DFT results

- Cu2PbO2 (C2/c), +1.12% shear deformation between [001] and [010]: PET-OMat-S (machine-learned potential) ΔE vs. the undeformed cell 0.140 meV atom⁻¹, shearing stress 0.267 GPa
- YCrAsS (P4/nmm): PET-OMat-S (machine-learned potential) (remark: doubtful: it relaxed to a cell whose proportions differ from the given one's by over 8%) E_f -0.9 eV per atom
- ZrSn3S8, isolated sheet, +1.2% in-plane biaxial strain: r2SCAN electron effective mass 0.39 m₀
- NbTaCSi (R3m), under 5 GPa pressure: r2SCAN average DOS within approximately ±0.2 eV of the Fermi level 0.627 states/eV per atom, mean Fermi velocity ⟨vF⟩ 5.161 10⁵ m/s
- SnSeN2S (I-4m2), uniaxial [110] strain of +2%: PET-MAD-S 1.6 (machine-learned potential) ΔE vs. the undeformed cell 2.299 meV atom⁻¹, longitudinal stress in uniaxial tension (+) or compression (−) 2.565 GPa
- Ba2Mn3Pd7O14 (C2/m): PBE+U length of lattice vector a 10.61 Å, lattice parameter b 6.306 Å, c-axis lattice parameter 10.87 Å, angle between the a and c axes of the conventional cell 91.10 degrees
- NaTaSO2 (P4/mmm), under biaxial strain of +2% in the (110) plane: MACE-MPA-0+D3(BJ) (machine-learned potential) ΔE vs. the undeformed cell 9.080 meV atom⁻¹, mean in-plane normal stress in the tension-positive convention 4.534 GPa
- Co3Cu (P-6m2): r2SCAN magnetic moment per atom 1.3 μB/atom